| Crystal | Space group | Method | Magnetic moment per atom [μ_B/atom] |
|---|---|---|---|
| thallium ruthenium chloride Tl2RuCl6 | I4/mmm, no. 139 | r²SCAN+rVV10 | 0.0 |